Calculated properties

K₂GaAlO₄ (#10) by HSE06 → crystal density 4.266 g cm⁻³, mean nearest-neighbour (NN) spacing 2.140 angstrom, unit cell dimension a 5.188 angstrom, unit-cell parameter b 2.991 angstrom, lattice parameter c 6.238 angstrom, angle β between the conventional lattice vectors a and c 106.1 °